First-principles data

1. indium monophosphide (InP) [F-43m, No. 216], under hydrostatic tension: r2SCAN shortest In-P distance (among the unstrained crystal's neighbours, at the highest stress) 2.92 Å, longest In-P distance (among the unstrained crystal's neighbours, at the highest stress) 2.92 Å
2. boron monophosphide (BP) [F-43m, No. 216], In on B's site at the coherent twin boundary on (111), rotational twin, charge state 0: r²SCAN (VASP) shortest In-P distance (on the site nearest the fault plane) 2.319 Å, displacement of In off its site (on the site nearest the fault plane) 0.03 Å, Bader charge of In (far from the fault) 0.8 e, shortest In-P distance (far from the fault) 2.317 Å, displacement of In off its site (far from the fault) 0.01 Å, relaxation volume (far from the fault) 22.3 Å³